Calculated properties

* Sn3Mg (I4/mmm): HSEsol near-Fermi-level density of states (DOS, window half-width ≈ 0.4 eV) 0.441 states/eV per atom
* Y2Pt3AlSi4 (P-4m2), neutral N interstitial, 30-atom cell: r2SCAN+SOC near-Fermi-level density of states (DOS, window half-width ≈ 0.4 eV) 0.292 states/eV per atom
* CuPt2SrSi2 (P-3m1), Pb_Si, 1 of 8 replaced: HSE06 near-Fermi-level density of states (DOS, window half-width ≈ 0.4 eV) 0.261 states/eV per atom
* TiZr2Ge2 (P4/mbm): r2SCAN+D3(BJ) near-Fermi-level density of states (DOS, window half-width ≈ 0.4 eV) 0.793 states/eV per atom
* ZrTa2Pt2Se10 (P-3m1): rVV10 near-Fermi-level density of states (DOS, window half-width ≈ 0.4 eV) 0.335 states/eV per atom
* NbCu2 (P63/mmc), neutral Cu-on-Nb antisite, 36-atom cell: HSE06 near-Fermi-level density of states (DOS, window half-width ≈ 0.4 eV) 0.752 states/eV per atom
* ordered Ta0.75Nb0.25W2 (P3m1), V_W⁰ (site 2 of 8), cell size N_atoms = 36: rev-vdW-DF2 near-Fermi-level density of states (DOS, window half-width ≈ 0.4 eV) 0.618 states/eV per atom
* RbCoCl3 (rubidium cobalt trichloride) (P63/mmc), Cu_Co, 1 of 6 replaced: HSE06 near-Fermi-level density of states (DOS, window half-width ≈ 0.4 eV) 0.000 states/eV per atom, total magnetic moment per cell 16 μB, maximum local spin moment 2.676 μB
* Ir2RhTe6 (C2/m): r²SCAN near-Fermi-level density of states (DOS, window half-width ≈ 0.4 eV) 0.266 states/eV per atom
* AlZn5Sr6 (Cmmm): WC near-Fermi-level density of states (DOS, window half-width ≈ 0.4 eV) 0.664 states/eV per atom
* Al5Rh4Ti (P4/mmm), V_Al⁰ (site 3 of 3), cell size N_atoms = 40: r2SCAN+SOC near-Fermi-level density of states (DOS, window half-width ≈ 0.4 eV) 0.368 states/eV per atom
* ThBrCl (P21/m): r2SCAN+D4+SOC near-Fermi-level density of states (DOS, window half-width ≈ 0.4 eV) 0.426 states/eV per atom